[HSE06] La3Ag2Al7 in R-3m, neutral La vacancy (20-fold site), 48-atom cell: D(E) averaged from about 0.4 eV below to about 0.4 eV above EF = 0.363 states/eV per atom
[PET-MAD-S 1.6+D3(BJ) (machine-learned potential)] SrHN in I4mm, tetragonal: Hill-averaged shear modulus GH = 35.82 GPa, VRH-averaged elastic modulus E = 90.22 GPa, single-crystal elastic constant C11 = 147.7 GPa, single-crystal elastic constant C12 = 15.70 GPa, single-crystal elastic constant C13 = 23.69 GPa, single-crystal elastic constant C33 = 140.7 GPa